Computed values

formula, symmetry, case, method, lattice constant a [Å], lattice constant b [Å], lattice constant c [Å], mean distance from the doped site to its 4 nearest neighbours [Å], change in volume per atom [%]
Na2YbCdSb2, Pmc21, "Ga substituting for Cd, 1 in 4", GGA-PBEsol, 4.640, 9.107, 7.528, 2.812, -0.825